DFT results

## ZnInGaO4 [#160], La_Ga defect, ordered model, q = 0, defect density 1e20 cm⁻³, orientational average
PBEsol (partly with r2SCAN force constants) + T-matrix and Boltzmann transport results
remark: the same calculation in r2SCAN missed its lab check; the real, disordered material conducts heat much less well
LTC at 300 K with the defect modelled solely by its mass difference ΔM: 21.8 W m⁻¹ K⁻¹
lattice thermal conductivity at 300 K with defect scattering from force-constant changes only: 19.0 W m⁻¹ K⁻¹

## 3C-SiC, Co_Si defect, q = +1, n_def = 1 × 10²⁰ cm⁻³, no scattering by free carriers
HSE06 (partly with r2SCAN force constants) + T-matrix and Boltzmann transport results
remark: the same calculation in r2SCAN missed its lab check on dopants that give free carriers; may not be converged in the phonon mesh; from a small supercell, whose images affect the defect strongly
LTC at 300 K with the defect modelled solely by its mass difference ΔM: 323 W m⁻¹ K⁻¹